Calculated properties

Q: What does PBEsol give for Ta incorporated on the Sc sublattice in orthorhombic Ni1 Sc1 Ti1 (Pnma) (1/8 substitution)?
A: The density of states within about 0.4 eV of the Fermi level is 0.870 states/eV per atom.

Q: What does PBEsol give for N substituting for O (site 1 of 3) in WPO5 (C2/c) (1 in 20)?
A: The density of states within about 0.4 eV of the Fermi level is 0.387 states/eV per atom.

Q: What does v2-sregTM give for a neutral Fe-on-Co antisite defect in tetragonal Co2 Fe1 Ni4 Pt1 (P4mm) (32-atom host supercell)?
A: The density of states within about 0.4 eV of the Fermi level is 0.902 states/eV per atom, the spin polarisation near the Fermi level is -53.96 %, the net spin moment of the cell is 37.89 μB and the largest spin moment on one atom is 2.809 μB.

Q: What does HSE03 give for a neutral Al monovacancy (next to 8 Al, 2 Mo and 2 Ta) in orthorhombic Al9 Mo1 Nb1 Ta1 (Fmm2) (36-atom host supercell)?
A: The density of states within about 0.4 eV of the Fermi level is 0.145 states/eV per atom.

Q: What does vdW-DF-cx give for cubic Co7 Ge6 Hf4 (Im-3m)?
A: The density of states within about 0.4 eV of the Fermi level is 0.523 states/eV per atom.

Task: estimate the HSE06 result for a neutral C interstitial in La3SnO2 (I4/mmm) (30-atom cell).
Answer: density of states within about 0.4 eV of the Fermi level 0.239 states/eV per atom

Q: What does PBEsol give for a neutral Co vacancy (site 4 of 4) in Fe3Co4Pt2Ni (P4mm) (40-atom cell)?
A: The density of states within about 0.4 eV of the Fermi level is 0.949 states/eV per atom, the spin polarisation near the Fermi level is -52.02 %, the net spin moment of the cell is 65.31 μB and the largest spin moment on one atom is 2.805 μB.

Task: estimate the PBEsol result for Fe substituting for Mn in quadruple perovskite CaCu3Mn4O12 (Im-3) (25% Fe) (remark: doubtful: the moment doesn't fit the electron count, so bands are partly filled on this k-mesh).
Answer: density of states within about 0.4 eV of the Fermi level 0.333 states/eV per atom, spin polarisation near the Fermi level -23.46 %, net spin moment of the cell 8.169 μB and largest spin moment on one atom 2.199 μB